SnPbAuI7 in P1 by HSE -> calculated E$_{gap}$ 1.38 eV
CrGa2S4 in P-3m1 by rVV10 -> calculated E$_{gap}$ 0.00 eV
ZrMoN2 in P-6m2 by GGA-PBEsol -> lattice parameter a 2.979 Å, c-axis lattice parameter 5.578 Å, crystal density 8.337 g/cm³, mean NN distance 2.178 Å
Cs4Pt2S2TeSe in Cm, at 2 GPa by GGA-PBEsol -> calculated minimum direct energy gap 1.196 eV